Calculated properties

Compound	Space group	Functional	Result
NpTaO4	P2/c	r²SCAN+U	number of electrons in occupied 6d states per Np atom 1.1; occupied Np 6d band centre relative to the VBM -5.62 eV; number of electrons in occupied 5f states per Np atom 4.2; occupied Np 5f band centre relative to the VBM -0.23 eV; number of electrons in occupied 5d states per Ta atom 2.3; occupied Ta 5d band centre relative to the VBM -6.25 eV
CeCd₃	Fm3̄m, cubic	r2SCAN	number of electrons in occupied 5d states per Ce atom 3.2; band center ε_5d − EF of occupied Ce states -2.04 eV; number of electrons in occupied 4f states per Ce atom 1.2; band center ε_4f − EF of occupied Ce states -0.62 eV; number of electrons in occupied 4d states per Cd atom 9.9; band center ε_4d − EF of occupied Cd states -9.23 eV
SrLa₂GaN	P4/mmm, tetragonal	r²SCAN+rVV10	number of electrons in occupied 5d states per La atom 1.9; band center ε_5d − EF of occupied La states -1.61 eV; number of electrons in occupied 4f states per La atom 0.2; band center ε_4f − EF of occupied La states -1.73 eV; number of electrons in occupied 4s states per Ga atom 1.4; band center ε_4s − EF of occupied Ga states -5.26 eV
Ti₂GaAl₂	P4/m, tetragonal	r2SCAN	number of electrons in occupied 3d states per Ti atom 3.0; band center ε_3d − EF of occupied Ti states -1.49 eV; number of electrons in occupied 4s states per Ga atom 1.1; band center ε_4s − EF of occupied Ga states -6.79 eV; number of electrons in occupied 4p states per Ga atom 2.4; band center ε_4p − EF of occupied Ga states -3.46 eV
Sc₈Si₃Te₄S	R3̄m, rhombohedral	r2SCAN	number of electrons in occupied 5p states per Te atom 4.7; band center ε_5p − EF of occupied Te states -3.82 eV; number of electrons in occupied 3p states per S atom 4.8; band center ε_3p − EF of occupied S states -5.08 eV
cesium cadmium phosphate	P2₁, monoclinic	r2SCAN	number of electrons in occupied 5p states per Cs atom 6.0; occupied Cs 5p band centre relative to the VBM -6.29 eV; number of electrons in occupied 4d states per Cd atom 9.9; occupied Cd 4d band centre relative to the VBM -6.39 eV; number of electrons in occupied 3p states per P atom 1.1; occupied P 3p band centre relative to the VBM -4.63 eV
Ba₃Rh₂In₂	Pbcm, orthorhombic	r2SCAN	number of electrons in occupied 5p states per In atom 2.5; band center ε_5p − EF of occupied In states -1.61 eV
AgGa₅Al₄	C2/m, monoclinic	r2SCAN	number of electrons in occupied 3p states per Al atom 2.0; band center ε_3p − EF of occupied Al states -4.45 eV
TcSe₃O₄	Pm, monoclinic	r²SCAN+rVV10	number of electrons in occupied 4d states per Tc atom 4.2; occupied Tc 4d band centre relative to the VBM -5.32 eV; number of electrons in occupied 4p states per Se atom 3.6; occupied Se 4p band centre relative to the VBM -2.99 eV; number of electrons in occupied 2p states per O atom 4.7; occupied O 2p band centre relative to the VBM -2.96 eV
Co₂NbIn	P4/mmm, tetragonal	r2SCAN	number of electrons in occupied 5p states per In atom 2.5; band center ε_5p − EF of occupied In states -3.93 eV
Y₂Mg₃Rh₂	C2/m, monoclinic	r2SCAN	number of electrons in occupied 4d states per Y atom 2.1; band center ε_4d − EF of occupied Y states -2.08 eV; number of electrons in occupied 4d states per Rh atom 8.7; band center ε_4d − EF of occupied Rh states -2.34 eV
HfRuPtGa	I4̄m2, tetragonal	r2SCAN	number of electrons in occupied 5d states per Hf atom 2.9; band center ε_5d − EF of occupied Hf states -3.37 eV; number of electrons in occupied 4d states per Ru atom 7.5; band center ε_4d − EF of occupied Ru states -2.20 eV; number of electrons in occupied 5d states per Pt atom 8.8; band center ε_5d − EF of occupied Pt states -4.32 eV
Rb₁₂O₅F₂	C2/m, monoclinic	r²SCAN+rVV10	number of electrons in occupied 4p states per Rb atom 6.0; occupied Rb 4p band centre relative to the VBM -11.28 eV; number of electrons in occupied 2p states per O atom 5.4; occupied O 2p band centre relative to the VBM -0.42 eV; number of electrons in occupied 2p states per F atom 5.8; occupied F 2p band centre relative to the VBM -4.74 eV
Fe₁₀O₁₁F₉	Pm, monoclinic	r²SCAN+U	number of electrons in occupied 3d states per Fe atom 5.6; occupied Fe 3d band centre relative to the VBM -5.50 eV; number of electrons in occupied 2p states per O atom 5.1; occupied O 2p band centre relative to the VBM -2.40 eV; number of electrons in occupied 2p states per F atom 5.7; occupied F 2p band centre relative to the VBM -4.30 eV
Ag₃ReBr₆Cl₂	C2/m, monoclinic	r²SCAN+rVV10	number of electrons in occupied 3p states per Cl atom 5.5; band center ε_3p − EF of occupied Cl states -3.16 eV
Pd₅Cu₂Sn	I4/mmm, tetragonal	r2SCAN	number of electrons in occupied 5p states per Sn atom 2.6; band center ε_5p − EF of occupied Sn states -4.43 eV